DFT (r2SCAN) gives monoclinic CuInW2O8 [P2, no. 3] (+1% [001] uniaxial strain) (remark: doubtful) a reciprocal of the direction-averaged inverse hole effective mass of 2.779 mₑ. DFT (PBEsol) gives orthorhombic hafnium silicate (HfSiO4) [Cmmm, no. 65] a reciprocal of the direction-averaged inverse hole effective mass of 1.645 mₑ. mBJ predicts that monoclinic Mn2SSe [C2/m, no. 12] (+1.6% [001] uniaxial strain) has a reciprocal of the direction-averaged inverse hole effective mass of 0.326 mₑ and a largest atomic spin magnetic moment of 4.243 Bohr magnetons. PBE+rVV10L predicts that orthorhombic lanthanum niobate (LaNbO4) [Pmn2_1, no. 31] (remark: doubtful) has a reciprocal of the direction-averaged inverse hole effective mass of 3.166 mₑ. DFT (r2SCAN) predicts that tetragonal YBi2O4Cl [P4/mmm, no. 123] has a reciprocal of the direction-averaged inverse hole effective mass of 0.963 mₑ, a G_Hill of 41.04 GPa, an aggregate Young's modulus Y (VRH) of 104.7 GPa, an elastic stiffness constant C11 of 180.0 GPa and an elastic stiffness constant C12 of 96.26 GPa. TASK predicts that Zn4SSe2Te [Cm] has a reciprocal of the direction-averaged inverse hole effective mass of 0.358 mₑ. DFT (r2SCAN) gives orthorhombic Ba3Ti2PbO9 [Amm2, no. 38] a reciprocal of the direction-averaged inverse hole effective mass of 1.511 mₑ. DFT (PBEsol) gives tetragonal Ga2Al3NAs4 [I-4m2, no. 119] a reciprocal of the direction-averaged inverse hole effective mass of 0.133 mₑ. DFT (r2SCAN) predicts that tetragonal SnTi3S8 [P-4, no. 81] (remark: doubtful) has a reciprocal of the direction-averaged inverse hole effective mass of 1.793 mₑ. DFT (LDA) predicts that monoclinic ScGaAl2N4 [Pm, no. 6] ((001) in-plane biaxial strain of -0.8%) has a reciprocal of the direction-averaged inverse hole effective mass of 1.432 mₑ. DFT (PBE) predicts that tetragonal W3MoO12 [P4, no. 75] (remark: doubtful) has a reciprocal of the direction-averaged inverse hole effective mass of 2.628 mₑ. mBJ predicts that orthorhombic SnSi2O6 [C222, no. 21] (remark: doubtful) has a reciprocal of the direction-averaged inverse hole effective mass of 2.748 mₑ. DFT (LDA) gives monoclinic GeSO3 [P2_1/m, no. 11] a reciprocal of the direction-averaged inverse hole effective mass of 1.549 mₑ. DFT (r2SCAN) gives tetragonal SrAl2ZrO6 [P4/mmm, no. 123] (under 4 GPa pressure) a reciprocal of the direction-averaged inverse hole effective mass of 0.809 mₑ. PBE+D4 predicts that tetragonal NaAlTe2 [I4/mcm, no. 140] (ε = +4.5% along [100], all other strain components zero) (remark: doubtful) has a reciprocal of the direction-averaged inverse hole effective mass of 0.732 mₑ. DFT (PBE) predicts that orthorhombic Cs2PbMgBr6 [Pmm2, no. 25] has a reciprocal of the direction-averaged inverse hole effective mass of 0.472 mₑ.